Computed values

A surface Ru atom (bonded to H and 9 Ru, and to Al of the adsorbate; 0.1 Å above the adsorbate-free surface's top heavy atom) beside intact adsorbed AlHMe2 on uncovered (0001) face of ruthenium (areal coverage of 0.99 per square nanometer) was studied in r2SCAN ΔSCF on r2SCAN+rVV10 geometries (remark: its lab check passed, but had no case like this; at best metastable, as a reacted form is lower), where its core-level Ru 3d5/2 binding energy (from the Fermi level, calibrated to one measured line) equals 279.75 eV, its core-level Ru 3d5/2 binding-energy shift (relative to the substrate's own line) equals -0.25 eV, its initial-state part of the Ru 3d5/2 shift (relative to the substrate's own line) equals -0.31 eV and its final-state (screening) part of the Ru 3d5/2 shift (relative to the substrate's own line) equals 0.06 eV.